DFT results

When Eu2PI (R-3m) is calculated with r2SCAN, the calculated band gap Eg is 0.00 eV.
When SnInNi₆ (P6̄m2, no. 187) is calculated with r2SCAN, the calculated band gap Eg is 0.00 eV.
When SrBaH₃Cl (P3m1, no. 156) is calculated with HSE06, the calculated band gap Eg is 2.93 eV.
When tetragonal LaOCl (P4/nmm, no. 129) is calculated with HSE06, the calculated band gap Eg is 5.70 eV.